Si: silicon with 2 P added and 3 Si removed, in charge state +1, structure fa2a34
functional: r²SCAN
energy relative to the initial configuration: -0.89 eV

defect complex formed in monoclinic HfO2 by removing 1 Hf and inserting 1 F, 3 O and 1 Si (−1 charge state, configuration 595554)
functional: PBEsol
energy relative to the initial configuration: 1.99 eV